Calculated properties

Formula, Symmetry, Case, Theory, Result, expt.
Rb4HgS3, Cc, -, G0W0 from HSE06, smallest direct quasiparticle gap from G0W0 on top of HSE06 3.79 eV; minimum direct gap minus fundamental gap (G0W0 on HSE06) 0.00 eV, -
SnGa2O4, "Ama2, #40", -, DFT-r2SCAN, E_form -1.82 eV/atom, -
Mg2Al2SiO5(OH)4, P21, -, DFT-HSE06, calculated lowest direct bandgap 7.20 eV, -
FeCaC, "P4/nmm, #129", -, r²SCAN+rVV10, E_form 0.00 eV/atom, -
Co4Ti4Si7, "I4/mmm, #139", -, "r²SCAN+DMFT at 600 K with a fixed double counting, paramagnetic", DMFT bandgap E_g in the PM phase 0.0 eV; DMFT quasiparticle mass enhancement m*/m_b 1.18; electronic specific heat coefficient γ per formula unit from dynamical mean-field theory 16.8 mJ/(mol K²); largest DMFT instantaneous local moment m_inst along the spin quantisation axis 1.61 μ_B; largest dynamically screened local magnetic moment along a single axis in the paramagnetic phase (DMFT) 0.10 μ_B, -
Pd3BaO6, "Cmmm, #65", spin polarisation off, DFT-r2SCAN, D_calc 7.21 g/cm^3; cohesive energy 4.12 eV/atom; DOS at the Fermi level 0.301 per eV per atom, -
Heusler Ni2ZrIn, Fm-3m, -, DFT-r2SCAN, net magnetic moment μ 0.00 μB per atom, -
Pt2Rh4Ce2B, "I4/mmm, #139", -, DFT-r2SCAN, D_calc 12.73 g/cm^3; energy above the lowest-energy combination of other phases -35 meV/atom; cohesive energy 6.16 eV/atom; DOS at the Fermi level 0.51 per eV per atom, -
Th2B2C3, "Pnnm, #58", (101) face, DFT-r2SCAN, E_vac − E_F 2.70 eV, -
Ti2Ca3O7, "Cmc21, #36", -, DFT-r2SCAN, D_calc 3.82 g/cm^3; energy above the lowest-energy combination of other phases 11 meV/atom; cohesive energy 6.35 eV/atom, density = 3.75 g/cm³ (annealed at 1200 C)
ZnMg2As2, "P3m1, #156", -, r²SCAN+rVV10, shear modulus of elasticity 32 GPa; elastic modulus 83 GPa, -
Ti3ON3, "Cmcm, #63", -, DFT-r2SCAN, K_0 259 GPa, -
Cs4InI5, P4, -, r²SCAN+rVV10, net magnetic moment μ 0.00 μB per atom, -
CrSmTeO6, "P-31c, #163", -, r²SCAN+U, E_form -2.39 eV/atom, -
SnHgSr, "P63mc, #186", -, r²SCAN+rVV10, calculated energy band gap 0.00 eV, -
AlNi4Ge3, "R3, #146", "(01-12) face, spin polarisation off", DFT-r2SCAN, γ_surf 0.99 J/m^2, -
ordered CdTe0.8S0.2, "R3m, #160", (11-26) face, r²SCAN+rVV10, γ_surf 0.50 J/m^2, -
Pd2PrSi, "Pnma, #62", -, DFT-r2SCAN, E_form -0.92 eV/atom, -
Ba3P6O6N8, P-3, -, r²SCAN0, net magnetic moment μ 0.00 μB per atom, -
K2Na4Zn2O5, P42/mnm, -, r²SCAN+rVV10, net magnetic moment μ 0.00 μB per atom, -
AlZn2Ag, "R-3m, #166", -, DFT-r2SCAN, shear modulus of elasticity 37 GPa; elastic modulus 99 GPa, -
GaIrTi6, "Pm-3, #200", (211) face, DFT-r2SCAN, E_vac − E_F 3.69 eV, -
Na2Zn2Si2O7, C2221, -, DFT-r2SCAN, E_form -2.41 eV/atom, -
FeHoB4, "Pbam, #55", -, DFT-r2SCAN, volume 9.4 Å³/atom, -